First-principles data

crystal; space group; case; theory; result
ordered BaHf0.5Zr0.5O3; Fm-3m; V_O defect; r²SCAN, against HSE06's band edges; "O vacancy donor level below the CBM 0.68 eV; deepest defect energy level (above the VBM or below the CBM, whichever is closer) 1.59 eV"
Mg2CdTe3; P4_2/mmc; -; HSE; "calculated direct gap Eg^dir 2.41 eV; calculated E_gap with SO coupling 2.27 eV"